formula  symmetry  system  functional  remark  energy of formation [eV per atom]
Li₂ScAg₂  C2/m, #12  -  DFT-PBEsol  -  -0.16
InGaSSe  R3m, #160  sheet, 1 layer  PBE+D3(BJ)  -  -0.50
Zr₁₀AlGaSn₆  P-31m, #162  -  DFT (r2SCAN)  -  -0.70
Mg₂TiGeO₆  R3, #146  -  DFT-PBEsol  -  -2.61
Hf₃S₅Se  Cm, #8  sheet, 1 layer  PET-OMat-S+D3(BJ) (machine-learned potential)  -  -1.55
Sn₂Se₃S  -  sheet  PET-MAD-S 1.6+D3(BJ) (machine-learned potential)  -  -0.40
V₄Co₃Ni₅Sn₄  P-43m, #215  -  MACE-MPA-0 (machine-learned potential)  -  -0.09
Hf₃Nb₂C₅  R-3m, #166  -  optB88-vdW  doubtful: it includes the strain energy of another functional's geometry  -1.00
NiAs-type platinum monobismuthide  P6₃/mmc, #194  -  SevenNet-0 (machine-learned potential)  -  -0.28
AuGaS₂  R3m, #160  -  revPBE+D3(BJ)  doubtful: it includes the strain energy of another functional's geometry  -0.30
InGaSe₂  R3m, #160  sheet, 1 layer  r²SCAN+SOC  doubtful: it includes the strain energy of another functional's geometry  -0.64
Mg₂Zn  C2/m, #12  -  DFT-PBEsol  -  -0.02